Calculated properties

PBE0-D4//rev-vdW-DF2 run on solid [Ga(acac)3] complex, P21/c molecular solid, 4 f.u. in each primitive cell, hypothetical packing borrowed from the analogous aluminum compound (remark: the same calculation in rev-vdW-DF2 missed its lab check on differences between like compounds) finished: energy of sublimation in the static-lattice approximation = 131.8 kJ/mol, sublimation enthalpy ΔH_sub at 298 K = 126.7 kJ/mol, van der Waals (D4) contribution to the static-lattice sublimation energy = 139.5 kJ/mol